Simulation summary

DFT-r2SCAN gives Cd5HgO6 (C2/m) (-0.8% biaxial strain in the (001) plane) a density of states N(E) averaged over approximately EF ± 0.4 eV of 0.245 states/eV per atom, an energy relative to the unstrained structure of 1.150 meV per atom and a mean biaxial stress (tension positive) of -1.575 GPa. DFT-r2SCAN predicts that TaTiW2Co8 (P3m1) has a density of states N(E) averaged over approximately EF ± 0.4 eV of 1.390 states/eV per atom, an arithmetic mean of the Voigt and Reuss shear moduli of 121.7 GPa, an E_Hill of 319.0 GPa, a C11 of 492.7 GPa, a C12 of 187.8 GPa and a C13 of 170.2 GPa. DFT-HSE06 gives TaV3O8 (R-3) (cell parameters taken from TaIr3O8) a density of states N(E) averaged over approximately EF ± 0.4 eV of 0.141 states/eV per atom, a spin polarization around the Fermi energy of 100 % and a highest spin magnetic moment among all atomic sites of 1.264 μ_B. DFT-HSE06 predicts that BaFePtP2 (F222) (-1.5% strain applied along the [110] axis) has a density of states N(E) averaged over approximately EF ± 0.4 eV of 0.351 states/eV per atom, a highest spin magnetic moment among all atomic sites of 3.192 μ_B, an energy relative to the unstrained structure of 0.973 meV per atom and an applied uniaxial stress (σ > 0 for tension) of -1.034 GPa. DFT-PBEsol gives GdAg2In (P4/mmm) (P4/mmm order with 33% unlike pairs) a density of states N(E) averaged over approximately EF ± 0.4 eV of 1.125 states/eV per atom, a spin polarization around the Fermi energy of -47.89 %, a highest spin magnetic moment among all atomic sites of 7.032 μ_B and an energy relative to the ordered Fm-3m structure of 188.1 meV per atom. DFT-r2SCAN gives Co5Pb (Cmmm) (no spin) a density of states N(E) averaged over approximately EF ± 0.4 eV of 1.887 states/eV per atom and an energy difference ΔE relative to the calculation started from ferromagnetic (FM) order of 433.6 meV per Co atom. DFT-HSE06 gives TiNb11 (Cmmm) (-2% strain applied along the [100] axis) a density of states N(E) averaged over approximately EF ± 0.4 eV of 1.163 states/eV per atom. r2SCAN-L predicts that Fe2Cu3Ge (P63/mmc) has a density of states N(E) averaged over approximately EF ± 0.4 eV of 0.573 states/eV per atom, a spin polarization around the Fermi energy of -42.93 % and a highest spin magnetic moment among all atomic sites of 2.760 μ_B. EV93 predicts that Ba2Ir3O8 (C2/m) (remark: doubtful: the average over energy may be far from the value at the Fermi level itself, and can even change the other way) has a density of states N(E) averaged over approximately EF ± 0.4 eV of 0.471 states/eV per atom. r2SCAN+rVV10 predicts that Hf4ZrSe8Te2 (P3m1) (at p = 6 GPa) has a density of states N(E) averaged over approximately EF ± 0.4 eV of 0.169 states/eV per atom. DFT-HSE06 gives hexagonal Laves phase Mn2Co3Ge (P63/mmc) (-0.5% biaxial strain in the (11-20) plane) a density of states N(E) averaged over approximately EF ± 0.4 eV of 0.311 states/eV per atom, a spin polarization around the Fermi energy of -14.48 %, a highest spin magnetic moment among all atomic sites of 4.176 μ_B, an energy relative to the unstrained structure of 0.491 meV per atom and a mean biaxial stress (tension positive) of -1.333 GPa. DFT-r2SCAN gives Ba3Cu4Sb4 (C2/m) (at p = 8 GPa) a density of states N(E) averaged over approximately EF ± 0.4 eV of 0.211 states/eV per atom. DFT-HSE06 predicts that Mg4NiRhPd2Sb4 (I222) (cell parameters taken from Mg4NiRhCo2Sb4) has a density of states N(E) averaged over approximately EF ± 0.4 eV of 0.357 states/eV per atom. BEEF-vdW gives ZrRuSi (Pnma) (-1.2% strain applied along the [001] axis) a density of states N(E) averaged over approximately EF ± 0.4 eV of 0.514 states/eV per atom. rev-vdW-DF2 gives TaPtTe5 (Cmcm) a density of states N(E) averaged over approximately EF ± 0.4 eV of 0.304 states/eV per atom. r2SCAN+rVV10 gives TaW3S8 (P-6m2) (remark: doubtful) a density of states N(E) averaged over approximately EF ± 0.4 eV of 0.178 states/eV per atom.